Calculated properties

PBE0-D3(BJ)//ωB97X-D3(BJ) predicts that the gas-phase insertion TaH3Cp2 + SiHCl → TaH2(SiH2Cl)Cp2 (remark: the same calculation in ωB97M-V missed its lab check on activation energies) has an activation enthalpy at 298 K relative to the separated reactants on the singlet surface of -105.6 kJ mol⁻¹.
HSE06 on r2SCAN+rVV10 geometries predicts that a free-standing (011) slab of polar orthorhombic (Pca21) ZrO₂ with 6 cation layers (polar axis c, with 3 H2O taken up on each face and 1 × (H⁺ taken off on the positive face and H⁺ added on the negative face) per 38 Å² cell) (remark: not checked against measurements; some molecules are loosely bound and turn easily; sensitive to the arrangement of H; the k-mesh can miss a band edge) has an E_vac − E_CBM(bulk) at the positive polar face of 1.33 eV and an electron affinity from the bulk CBM at the negative polar surface of 2.06 eV.